Task: estimate the PET-OMat-S (machine-learned potential) result for orthorhombic ZrRuCo5Ge6 [Cmm2].
Answer: E_f -0.3 eV per atom

Task: estimate the DFT (PBEsol) result for PbCdTe2 [R-3m] (+1.5% biaxial strain in the (0001) plane, other dimensions held) (remark: doubtful).
Answer: DOS within ~0.2 eV of EF 0.113 states/eV per atom

Q: What does DFT (PBE) give for rhombohedral BaAl2ZrO6 [R32]?
A: The unit-cell parameter a is 5.402 angstrom, the unit-cell edge length c is 13.32 angstrom, the mass density is 5.604 g/cc and the average nearest-neighbor distance ⟨dNN⟩ is 2.017 angstrom.

Q: What does LAK give for orthorhombic ordered Co2Ge0.5Si0.5 [Pmn21]?
A: The DOS within ~0.4 eV of EF is 0.596 states/eV per atom, the spin polarization ratio near the Fermi energy is -42.30 % and the maximum spin magnetic moment on a single atom is 1.259 Bohr magnetons.